r2SCAN run on hexagonal Ti2AlN in P6_3/mmc, hexagonal, Cl interstitial, most stable position, Cl coordination: 2 Ti + 3 Al finished: net Bader charge of chlorine = -1.35 e, V_Bader(Cl) = 18.7 Å^3
r2SCAN run on hexagonal Ti5Si3 in P6_3/mcm, hexagonal, diffusion of interstitial Cl, at the energy maximum along the 3D migration pathway, 6 Ti and 2 Si around Cl, host Si pushed off regular sites finished: net Bader charge of chlorine = -1.06 e, V_Bader(Cl) = 15.9 Å^3
r2SCAN on r2SCAN+rVV10 geometries run on pristine Cu2O(111), Cl atom (bonded to 2 Cu of the surface; one of 2 alike) of reacted Si2Cl6 (split into Cl4Si2 (on Cu and O) and 2 × Cl (on Cu)), at a coverage of 0.81/nm² (remark: another termination may be more stable; the surface is metastable, as it has a lower form; other products may be lower) finished: ground-state Bader charge of Cl = -0.55 e, final-state Bader charge of Cl, including the core-hole charge = 0.03 e, Bader electrons gained by the adsorbate upon core-hole creation (overestimates the charge transfer) = 0.32, highest minus lowest initial-state Cl 2p3/2 core-level shift (CLS) among like atoms = 0.20 eV
r2SCAN on r2SCAN+rVV10 geometries run on bare β-Si3N4 (0001) surface, Cl atom (bonded to Ta; Cl-Ta 2.30 Å) of intact adsorbed TaCl5, at a coverage of 0.67/nm² (remark: the surface is metastable, as it has a lower form; partly dissociated, with a bond stretched by over 18%; less sure, as electrons probably drifted into a level that the hole pulls down) finished: final-state Bader charge of Cl, including the core-hole charge = 0.10 e, Bader electrons gained by the adsorbate upon core-hole creation (overestimates the charge transfer) = 0.49
r2SCAN run on an extra Cl atom in amorphous Ru72B28, in one cell, at the highest saddle of the easiest endless path, with nearby atoms Ru 2.16, Ru 2.16, Ru 2.19, Ru 2.67 Å away (remark: a learned potential made the glass) finished: QTAIM charge on Cl = -0.51 e, estimated chlorine partial volume v_Cl = 19.5 Å^3, Δr_max over all host atoms (found for B) = 1.73 Å
r2SCAN on r2SCAN+rVV10 geometries run on Ir(111), with a quarter layer of O in fcc hollows (2×2), Cl atom (bonded to Ir of the surface) of reacted SOCl2 (split into ClOS (on Ir and O) and Cl (on Ir)), coverage 0.98 per nm² (remark: other products may be lower) finished: ground-state Bader charge of Cl = -0.35 e, final-state Bader charge of Cl, including the core-hole charge = 0.05 e, Bader electrons gained by the adsorbate upon core-hole creation (overestimates the charge transfer) = 0.72
r2SCAN on r2SCAN+rVV10 geometries run on Ta2O5 (amorphous, 4.7 surface OH per nm²), Cl atom (in Cl3Ta; bonded to Ta; accepting an H bond from O; one of 3 alike) of the adsorbed product of the step O-H* + O-TaCl4* → (O)2TaCl3* + HCl (earlier: TaCl5 binds at O-H and loses Cl as HCl), at a coverage of 0.79/nm² (remark: one small patch, and a learned potential made the glass; the surface is metastable, as it has a lower form; the product may have lower forms) finished: ground-state Bader charge of Cl = -0.64 e, final-state Bader charge of Cl, including the core-hole charge = 0.06 e, Bader electrons gained by the adsorbate upon core-hole creation (overestimates the charge transfer) = 0.20, highest minus lowest initial-state Cl 2p3/2 core-level shift (CLS) among like atoms = 0.31 eV
r2SCAN on r2SCAN+rVV10 geometries run on low-cristobalite SiO2(101) with surface chlorine at an areal density of 4.9 nm⁻², surface Cl atom (bonded to O of the adsorbate; 0.6 Å above the adsorbate-free surface's top heavy atom) beside reacted O3 (turned into ClO3 (with Cl from the slab, on Si)), at a coverage of 0.61/nm² (remark: other products may be lower; less sure, as electrons probably drifted into a level that the hole pulls down) finished: final-state Bader charge of Cl, including the core-hole charge = 0.44 e